First-principles data

Task: estimate the PBEsol result for NbCo$_6$Al$_5$ [Cmmm, no. 65].
Answer: B$_0$ 194 GPa

Q: What does PBEsol give for Pd$_6$Cu$_5$Ge [Cmmm, no. 65]?
A: The B$_0$ is 186 GPa.

Q: What does MACE-MPA-0 (machine-learned potential) give for Sn$_3$TeSe$_3$ [P2$_1$/m, no. 11]?
A: The B$_0$ is 28 GPa.

Task: estimate the PET-MAD-S 1.6 (machine-learned potential) result for Ti2V3Ir [R-3m].
Answer: B$_0$ 165 GPa